KYNb2O6 (I-42m) | MACE-MPA-0 (machine-learned potential) | V/N 12.9 Å³/atom